[DFT-LDA] NbO₈Sc₂Ta (space group P1) (remark: doubtful): reciprocal of the direction-averaged inverse hole effective mass = 3.734 m_0
[r2SCAN meta-GGA] GeHfO₈TiZr (space group Pm): reciprocal of the direction-averaged inverse hole effective mass = 3.071 m_0, energy relative to the composition-weighted average of ZrTi₂GeO₈ and ZrHf₂GeO₈ in their Pm forms = 7.327 meV per atom
[DFT (PBE)] AlGa₂InO₆ (space group R3) (remark: doubtful): reciprocal of the direction-averaged inverse hole effective mass = 1.671 m_0
[optB88-vdW] AlAs₅Ga₄ (space group Imm2) (remark: doubtful: the gap is so narrow that the bands may be inverted): reciprocal of the direction-averaged inverse hole effective mass = 0.049 m_0
[PBE+D3(BJ)] Cd₂Cl₆Zn (space group C2/m) (remark: doubtful): reciprocal of the direction-averaged inverse hole effective mass = 1.924 m_0
[DFT (PBEsol)] O₄SiSn (space group C222₁) (remark: doubtful): reciprocal of the direction-averaged inverse hole effective mass = 3.855 m_0, ν (Hill average) = -0.033
[GLLB-SC] beta-GaSe (space group P63/mmc), sheet, 3 layers: reciprocal of the direction-averaged inverse hole effective mass = 2.921 m_0
[LAK] Ge3Hf2SiN8 (space group C2) (remark: doubtful): reciprocal of the direction-averaged inverse hole effective mass = 2.019 m_0
[PBE+D3(BJ)] Br₅Cd₃Cl (space group Cm) (remark: doubtful): reciprocal of the direction-averaged inverse hole effective mass = 1.148 m_0
[r2SCAN meta-GGA] BN (space group P-6m2), sheet, 3 layers: reciprocal of the direction-averaged inverse hole effective mass = 2.901 m_0
[DFT (PBEsol)] BrCl₄Na₄Tl (space group R3̄m): reciprocal of the direction-averaged inverse hole effective mass = 4.164 m_0, arithmetic mean of the Voigt and Reuss shear moduli = 12.79 GPa, Young's modulus (Voigt–Reuss–Hill average) = 32.68 GPa, elastic constant C11 = 38.55 GPa, elastic constant C12 = 14.02 GPa
[DFT (PBE)] Al₃GaP₄ (space group P4̄3m): reciprocal of the direction-averaged inverse hole effective mass = 0.312 m_0
[DFT (PBEsol)] InGa4AsP4 (space group I-4): reciprocal of the direction-averaged inverse hole effective mass = 0.169 m_0, energy relative to the composition-weighted average of InGa₄As₅ and InGa₄P₅ in their I4̄ forms = 1.623 meV per atom
[rev-vdW-DF2] O₂PbSn (space group P4mm), atomically thin sheet, 2-layer: reciprocal of the direction-averaged inverse hole effective mass = 4.499 m_0
[DFT-LDA] CsRb2TaO8 (space group I-42m) (remark: doubtful): reciprocal of the direction-averaged inverse hole effective mass = 3.833 m_0
[DFT-LDA] In3Al2As4P (space group P1): reciprocal of the direction-averaged inverse hole effective mass = 0.091 m_0